Calculated properties

formula; space group; case; functional; remark; result
single Ru adatom on the Cu(111) surface whose outermost layer is one-quarter Pb; -; -; transition-state theory on r2SCAN+rVV10; "not checked against measurements; the adatom is metastable, as it's lower once it enters or rearranges the surface; functionals disagree on its spin; the added element's arrangement is assumed"; "jump rate per path along the easiest diffusion direction at 25 °C 0.91 s⁻¹; jump rate per path along the easiest diffusion direction at 100 °C 290 s⁻¹; jump rate per path along the easiest diffusion direction at 250 °C 210000 s⁻¹; jump rate per path along the easiest diffusion direction at 400 °C 8.1e+06 s⁻¹"
hydroxylated monoclinic HfO2(-111), with 2.3 terminal OH and 2.3 bridging OH per nm²; -; "band of the O-C stretch of CH3 bonded to O (mixed with the rock of CH3 bonded to O; the higher in wavenumber of 2 such; one mode per cell) at the reacting site after the step O-H* + Hf(OMe)4 → O-Hf(OMe)3* + MeOH, 1.3 nm² cell"; r2SCAN+rVV10; the product may have lower forms; "mean length of the bonds involved in the stretch 1.395 Å; longitudinal interatomic force constant (Cartesian IFC) of the bond 23.5 eV/Å²; contribution of the assigned motion to the band 49 %"
the gas-phase dissociation SiFClBr2 → SiClBr2 + F; -; -; ωB97M-V//ωB97X-D3(BJ); not checked against measurements; 0 K bond dissociation energy 6.50 eV
amorphous indium gallium zinc oxide with an atomic ratio of In:Ga:Zn = 2:1:1; -; O atom (bonded to 2 In and 1 Ga at 1.84 to 2.18 Å), undefected host, quenched structure no. 6; HSE06 on r2SCAN geometries; "such values missed their lab check; a learned potential made the glass"; ¹⁷O QCC (C_Q) 5.69 MHz
surface reaction SiCl2CH3(a) → SiClCH3(a) + Cl(a) on the Si termination of TiSi(210) (unit cell axes b < c < a); -; -; rev-vdW-DF2; -; "Si-Cl bond length in the transition state (breaking bond) 2.88 Å; transition-state imaginary-mode wavenumber with immobile slab atoms, sign dropped 106 1/cm; net Bader charge of the adsorbate at the transition state -0.82 e; zero-point vibrational energy correction to the forward reaction barrier -0.02 eV"
a-InGaZnO4 (6.9 OH/nm²); -; full inhibitor layer of (dimethylamino)trimethylsilane (bound by SiMe3(NMe2) + H* → SiC3H9* + C2H7N), 1.16 nm² supercell, coverage of 3.4 molecules/nm²; optB88-vdW//r2SCAN+rVV10; "r2SCAN+rVV10 missed its lab check on layers' densities and losses; one patch of a glass that a learned potential made; the slab has a lower form"; "mean ΔEr per molecule -0.95 eV; energy change on re-adsorption of the most loosely bound inhibitor molecule -0.62 eV"
hydroxylated β-Ga2O3(010) with a terminal-OH coverage of 5.8 per nm² and a bridging-OH coverage of 5.8 per nm²; -; "reaction O-GaMe2* + O → O-GaMe(CH2)* + OH (hydrogen abstraction by a radical; following O-H* + GaMe3 → O-GaMe2* + CH4; the grafted Ga is bonded to one O and one OH of the surface), 1.37 nm² slab cell"; RPBE//r2SCAN+rVV10; "not checked against measurements; its electronic state is in doubt"; "E_rxn with the gaseous product still adsorbed, relative to the separated reactants -0.70 eV; ΔE_des of the gaseous product 0.38 eV"
gaseous Zn(dmae)2; -; name: bis(2-dimethylaminoethoxo)zinc; PBE0-D3(BJ)//ωB97X-D3(BJ); "not checked against measurements; the ion is at best metastable"; VDE of the anion 0.66 eV
adsorbate-free W(110); -; "C atom (in C5MoO5; bonded to O and Mo, and to 3 W of the surface; one of 2 alike) of reacted Mo(CO)6 (split into C5MoO5 (on W) and CO (on W)), adsorbed at a surface density of 0.88 × 10¹⁴ per cm²"; RPBE ΔSCF on r2SCAN+rVV10 geometries; "its lab check passed, but had no case like this; other products may be lower"; EB(C 1s) (EF = 0, calibrated to one experimental line) 284.44 eV
amorphous indium gallium zinc oxide with an atomic ratio of In:Ga:Zn = 1:1:2; -; "In atom (bonded to 6 O; 3.63 Å from the defect) at interstitial H (charge -1; as H on metal; nearest metals Zn at 1.7 Å, Zn at 1.9 Å, In at 2.2 Å, Zn at 2.7 Å and Ga at 3.5 Å)"; r2SCAN meta-GGA; "such values missed their lab check, which had only other elements; a learned potential made the glass; usually not the lowest form at this charge"; "¹¹⁵In quadrupole coupling C_Q (eQV_zz/h) -286 MHz; η (EFG) 0.46"
intermetallic ZrAl3(101) surface; I4/mmm; outer planes as cut: Al/Al/Al/Zr at depths of 0.0/0.5/1.0/1.5 Å, axes: 4.0 × 4.0 × 17.3 Å; rev-vdW-DF2; not checked against measurements; "γ_surf (at mid-range chemical potentials) 1.92 J m⁻²; γ_surf (Al-poor limit) 1.96 J m⁻²; γ_surf (Al-rich limit) 1.88 J m⁻²"
a-SiO2 (4.1 OH/nm²); -; "reaction Ru(tmm)(CO)3 → Ru(tmm)(CO)2* + CO (Ru(tmm)(CO)3 = tricarbonyl(trimethylenemethane)ruthenium) at a full inhibitor layer of butanoic acid (bound by nPrCOOH + OH* → C4H7O2* + H2O; 3.4 per nm²), less one molecule per cell,, lateral cell area: 1.45 nm²"; r2SCAN+rVV10; "an unconfirmed saddle; one patch of a glass that a learned potential made; the slab has a lower form"; "Bader charge on the reacting O atom in the transition state -1.47 e; Bader charge on the reacting Ru atom in the transition state 0.87 e; Bader charge on the reacting C atom in the transition state 1.16 e"
binding of F⁻ to [InF3(H2O)3] in water to give [InF4(H2O)2]⁻ and H2O; -; -; ωB97M-V/SMD//B3LYP-D4 with 12 explicit outer waters; "this method missed its lab check; the method's mean absolute error on like measurements is 1.8 log units"; "log K for binding at 25 °C -1.4; standard free energy of reaction (ΔG°_r, 25 °C) 7.8 kJ/mol"
pristine TiN(100); -; "reaction [C5H4N]* + MoF6 → F* + [C5H4N]MoF5* at a full inhibitor layer of pyridine (bound by pyridine → C5H4N* + ½ H2; 4.5 per nm²), lateral cell area: 1.78 nm²"; r2SCAN+rVV10; "not checked against measurements; in the adsorbed product the ligand only bridges to the surface"; reaction energy to the adsorbed products, relative to the separated reactants -1.99 eV
SrF2(111); -; ligand transfer F* + Al(CH3)3 → CH3* + AlF(CH3)2, which hands CH3 to a top Sr atom (originally bonded to 7 F), 1.29 nm² cell; HSE06-D3(BJ)//r2SCAN+rVV10; "r2SCAN+rVV10 missed its lab check on barriers; no saddle was found; the ligand ends on another atom"; intrinsic activation energy (relative to the adsorbed reactant) 2.89 eV
gas-phase dissociation (CH2SiH2)3⁺ → C3H11Si3⁺ (SMILES [CH]1[SiH2]C[SiH2]C[SiH2]1) (rearranged) + H; -; parent molecule: 1,3,5-trisilacyclohexane; ωB97M-V//ωB97X-D3(BJ); not checked against measurements; ΔE of dissociation at 0 K 0.61 eV
gaseous CH3C≡CH; -; name: propyne; r2SCAN-D4//ωB97X-D3(BJ); this method's mean absolute error is over its lab check's limit; IE_v 10.17 eV
epsilon-HfH2; I4/mmm; at the r2SCAN equilibrium geometry; LAK; -; "ballistic conductance per unit area across the (001) plane 0.407 ×10¹⁵ S/m²; ballistic conductance per unit area across the (100) plane 0.410 ×10¹⁵ S/m²; ballistic conductance per unit area across the (110) plane 0.393 ×10¹⁵ S/m²; ballistic conductance per unit area across the (101) plane 0.409 ×10¹⁵ S/m²; ballistic conductance per unit area across the (111) plane 0.405 ×10¹⁵ S/m²"
dissociation of (CH3)3CNH* into (CH3)3CN* and H* on N-terminated ε-TaN(10-11); -; -; rev-vdW-DF2; -; "N-H bond length in the transition state (breaking bond) 1.42 Å; transition-state imaginary-mode wavenumber with immobile slab atoms, sign dropped 1286 1/cm; net Bader charge of the adsorbate at the transition state -1.00 e; zero-point vibrational energy correction to the forward reaction barrier -0.17 eV"
one Au atom on suspended graphene with a V2 defect whose 4 dangling-bond atoms are exchanged alternately for N and O; -; -; r2SCAN+rVV10; not checked against measurements; permeation barrier across the sheet, referenced to the landing site 0.88 eV
Si; Fd-3m; Frank partial bounding an extrinsic stacking fault, Burgers vector 1/3⟨111⟩, line along ⟨110⟩, fault plane (111), core structure: 5/7 ring, with every atom fourfold, dipole array with cores 19 Å apart; HSE06 on r2SCAN geometries; this method missed its lab check; "highest occupied electronic state referenced to the bulk valence band edge (bulk Eg = 1.15 eV) 0.19 eV; lowest unoccupied state above the bulk valence band maximum, for a bulk band gap of 1.15 eV 0.80 eV"
hydrogen-free a-SiOC containing 9 at.% carbon (Si42C10O64 cell); -; one HCl molecule, bottleneck geometry for a single cell: centre to nearest atom of the empty glass 2.43 Å, ring composition 9 Si and 9 O, shortest guest–glass separation H···O 2.16 Å; r2SCAN+rVV10; "not checked against measurements; the glass is a bond-switching model; for the intact gas, which may also react with the glass; the top is approximate, as no saddle converged"; "overall permeation barrier along the optimal minimum-energy path (MEP) through the glass, referenced to the isolated gas species 0.58 eV; activation energy for diffusion, from the most stable site to the top of the easiest path through the glass 1.13 eV; ZPE correction to the activation energy of permeation 0.07 eV"
Mo(NH)(CO)2* → Mo(CO)2* + NH* on the Mo/N-terminated β-Mo2N(001) surface; -; -; r2SCAN+rVV10//rev-vdW-DF2; "this method puts whole depositions too far uphill; the surface itself rearranges"; ΔrE for separately adsorbed species -0.26 eV
a-TiO2 (4.1 OH/nm²); -; "reaction O-[C4H12NSi]* + MoCl5 → O-MoCl4* + [C4H12NSi]Cl* at a full inhibitor layer of bis(dimethylamino)dimethylsilane (bound by SiMe2(NMe2)2 + H* → SiC4H12N* + C2H7N; 2.0 per nm²), cell footprint 1.46 nm², gas pressure set to 10 Pa"; transition-state theory on r2SCAN+rVV10; "not checked against measurements; one patch of a glass that a learned potential made; the adsorbed precursor is ionized, so this holds only at about one per cell; the product can fall back, so it assumes a further step that takes 1 s; with estimated vibrations"; "log10 of net reaction events per site per second at 250 °C, disregarding competing reactions -5.7; log10 of net reaction events per site per second at 400 °C, disregarding competing reactions -7.6; log10 of net reaction events per site per second at 550 °C, disregarding competing reactions -8.8"